Computed values

(2×1)-reconstructed Si(100) carrying one Cl on every dimer atom, etch step F(g) → F (on the site's own Si), with the surface's Si-Si (the named bond) parted (the first reaction of F• near the Si-Si back bond of (*Si)2SiCl2; once the site has reacted with 1 Cl2), lateral cell area of 1.18 nm² | r2SCAN+rVV10 (remark: includes the strain of a crowded layer; its electronic state is in doubt) | zero-point vibrational energy correction to the reaction energy, separated reactants to product: 0.07 eV
TaN (Fm3̄m, #225), free-standing 1.32 nm thick (100) film, 6-layer slab | RPBE on rescaled r2SCAN geometries (remark: not checked against measurements) | excess energy with respect to bulk at 0 K: 0.044 eV/atom | excess energy normalized by the nominal surface area at 0 K: 0.43 J/m2
monoclinic ZrO₂, C(O)-Al(Zr) associate, charge +2, spin 1/2, on the O site with 3 Zr at a mean 2.09 Å, about C1 symmetry, nucleus: Zr with 7 O at 2.08 to 2.30 Å, 3.21 Å from the atom with the most spin | HSE06 (remark: the isotropic part lacks core polarization) | anisotropic component (A∥ − A_iso)/2 of the ⁹¹Zr hyperfine tensor: -2.48 MHz
gaseous BClBr2, name: dibromochloroborane | binary-encounter-Bethe (BEB) theory on G0W0 levels//ωB97X-D3(BJ) (remark: this method missed its lab check) | maximum total EI cross section: 13.3 Å²
monoclinic HfO₂ (P2₁/c, #14), V(Hf)-W(Hf) associate, charge -3, spin 1/2, about C1 symmetry, nucleus: O with 1 W at 1.96 Å and 2 Hf at 2.09 to 2.15 Å, 1.96 Å from the atom with the most spin | r2SCAN on HSE06 geometries (remark: in a test radical the isotropic part was over 25% off the all-electron value) | isotropic ¹⁷O hyperfine constant A_iso: -4.54 MHz | anisotropic part b of the ¹⁷O hyperfine interaction (A∥ = a_iso + 2b): -5.42 MHz
the aqueous cleavage of the Ge-O bond of Ge(OH)3-OGe(OH)3 (a cluster model of GeO2) by acid hydrolysis with H3O⁺, 1 further explicit water, etchant at 1 mol/L, associative path | ωB97M-V/SMD//B3LYP-D4 (remark: this method missed its lab check; with so few waters the separated reactants lie too high, so the etchant seems too reactive) | Gibbs free energy of the product complex relative to the separated reactants at 25 °C: 28.1 kJ mol⁻¹
non-crystalline In–Ga–Zn oxide with [In]:[Ga]:[Zn] = 1:4:1, Ga atom (bonded to 4 O; 3.96 Å from the defect) at interstitial H (charge -1; as a hydroxyl; nearest metals Ga at 2.3 Å, Ga at 2.5 Å, Ga at 2.5 Å, Ga at 2.9 Å and In at 3.3 Å) | r²SCAN (remark: not checked against measurements; a learned potential made the glass; metals trap two of the electrons, and in HSE06 such forms are almost never as stable as charge +1; includes a lasting rearrangement of the glass; without the cell's charged background, about 0.2 eV higher per unit of positive charge; with the core hole its sign may differ) | Ga 1s binding energy shift in the initial-state approximation, relative to the Ga mean in the pristine film: 0.42 eV | Ga 1s BE shift (initial state only, same atom, defective minus pristine): 0.18 eV
pseudomorphic Al0.25Ga0.75N on GaN(0001), Al atom (bonded to 3 N at 1.81 to 1.82 Å; 2.4 Å from the defect's centre; 0.8 Å into the Al0.25Ga0.75N from the interface at the N face (000-1) of GaN) at an N vacancy (charge +3; 1.6 Å into the Al0.25Ga0.75N from the interface at the N face (000-1) of GaN) in a stack | r2SCAN ΔSCF on HSE06 geometries (remark: atoms' shifts narrowly missed their lab check; one small model of the interface; the alloy is an ordered stand-in; the frozen core made Al's shifts 12% off in test molecules) | Al 2p core-level shift relative to the same atom in the defect-free structure: 1.66 eV
non-crystalline In–Ga–Zn oxide with [In]:[Ga]:[Zn] = 3:1:1, Zn atom (bonded to 5 O; to 4 O without the defect; 3.70 Å from the defect) at an O vacancy holding one H (charge -1; as H on metal; the missing O was bonded to 3 In and 1 Ga; nearest metals Ga at 1.6 Å, In at 1.8 Å, In at 2.3 Å, In at 2.7 Å and In at 3.4 Å) | LAK on r2SCAN geometries (remark: such values missed their lab check; a learned potential made the glass; metals trap two of the electrons, and in HSE06 such forms are almost never as stable as charge +1) | ⁶⁷Zn quadrupole coupling constant (C_Q): 32.1 MHz
amorphous InGaZnO4 with 6.9 OH per nm², O atom (in ClH2OSi; bonded to H and Si; donating an H bond to O) of the adsorbed product of the step O-SiHCl2* + H2O → O-SiHCl(OH)* + HCl (earlier: SiHCl3 binds at O-H and loses Cl as HCl), coverage 0.86 per nm² | HSE06 ΔSCF on r2SCAN+rVV10 geometries (remark: its lab check passed, but had no case like this; one small patch, and a learned potential made the glass; the surface is metastable, as it has a lower form; the product may have lower forms) | BE(O 1s) relative to E_vac of the surface prior to adsorption (single-line experimental calibration): 536.68 eV | O 1s core-level shift with respect to the substrate line: 2.15 eV
pristine Ir(111), ordered monolayer of the carboxylic acid C8H8O2 (R-COOH → RCOO* + ½ H2, R = benzyl), molecular coverage 5.24 nm⁻², 2 per periodic cell | BEEF-vdW on rev-vdW-DF2 geometries (remark: this kind of calculation missed its lab check; such changes were mostly too negative) | ΔWF upon coating: -1.94 eV
bixbyite In₂O₃ (Ia3̄, #206), Siᵢ, defect charge +4, carrier-phonon scattering not included | PBEsol (partly with r2SCAN force constants) + T-matrix and Boltzmann transport (remark: the same calculation in r2SCAN missed its lab check on dopants that give free carriers; the defect's scattering is probably a little low) | defect concentration at which κ_latt(300 K) is 10% below its defect-free value: 1.3e+19 per cm³ | defect concentration at which κ_latt(300 K) is 50% below its defect-free value: 2.2e+20 per cm³
periclase (MgO), V(Mg)-Ti(Mg) associate, charge -1, spin 1/2, about Cs symmetry, nucleus: Ti with 6 O at 1.95 to 2.17 Å, part of the defect and with the most spin | PBEsol on HSE06 geometries (remark: not checked against measurements) | ⁴⁷Ti quadrupolar coupling constant: 31.5 MHz
cubic Y₂O₃ (Ia3̄, #206), Zr(Y)-Ge(Y) associate, q = 0, Y sites with Y–O = 2.28 Å (×6) and Y–O = 2.25–2.33 Å (×6), respectively | r²SCAN | Bader effective charge of an individual Y atom at a distance of 3.4 Å from the defect center: 2.20 e | Bader effective charge of an individual O atom at a distance of 3.4 Å from the defect center: -1.45 e | Bader effective charge of an individual O atom at a distance of 3.6 Å from the defect center: -1.42 e | Bader effective charge of an individual O atom at a distance of 3.7 Å from the defect center: -1.43 e | Bader effective charge of an individual O atom at a distance of 3.9 Å from the defect center: -1.45 e | Bader effective charge of an individual Y atom at a distance of 4.4 Å from the defect center: 2.20 e
ZrO₂ (polar orthorhombic, No. 29) doped with Ca and W on 3.12% and 3.12% of the cation sites respectively, unstressed, one Zr₃₀CaWO₆₄ SQS, uniform polarization inversion, SA-type oxygen displacement across the cation planes, Pbcm structure on the path | r²SCAN (remark: the same calculation in r2SCAN+rVV10 missed its lab check; real films switch at far lower fields) | intrinsic coercive field from max. dE/dP along the path, forward switching: 15.2 MV/cm | homogeneous-switching coercive field from the path's steepest slope, backward: 15.8 MV/cm
inward diffusion of P at the Pd(100) surface, 1.6 P atoms/nm², from its most stable site up to 2.15 Å deep to that 2.15 to 4.3 Å deep | rev-vdW-DF2 (remark: not checked against measurements; a host atom moved far off its site; metastable, as a structure with a displaced host atom lies lower; the saddle leads to a state with a displaced host atom) | prefactor of the rate constant at 300 °C: 5.6e+12 s⁻¹